DFT results

When lithium calcium bromide (LiCaBr₃) [Pm3̄m] is calculated with LDA, the calculated E_g (direct) is 3.184 eV. When Li2TaNbO6 [R3] is calculated with LDA, the calculated E_g (direct) is 3.532 eV.